Task: estimate the optB88-vdW result for CoMn [#221] (+1.2% biaxial strain in the (110) plane).
Answer: V/N 11.6 Å³/atom